Calculations on In2BiP [P-4m2] with LDA yield a B$_0$ of 51 GPa.
Calculations on C$_{28}$H$_{26}$Pb$_2$ [P-1] with rVV10 (remark: doubtful) yield a hole effective mass (harmonic mean over directions) of 3.024 m0.
Calculations on Ta2Ru4NiRh [P4/mmm] with PBEsol yield a formation energy of -0.30 eV per atom.
With LDA, we obtain for LiVSe2 [R3m] (+1.5% biaxial strain in the (0001) plane) a volume of 16.2 A^3/atom.
Calculations on SrZn$_3$Ga [I4mm] with r2SCAN yield a volume of 20.1 A^3/atom.
Calculations on TiTa$_{15}$ [Pm-3m] with HSE06 yield a formation energy of 0.01 eV per atom.
Calculations on AgSc2AsSe2 [I-4m2] with WC yield a lowest optical phonon frequency at Γ (imaginary shown as negative) of 12.15 cm⁻¹.
With r²SCAN+D3(BJ), we obtain for Zr$_3$S$_3$Se$_2$Te [P3m1] (+1.6% equibiaxial strain in (0001)) a volume of 25.5 A^3/atom.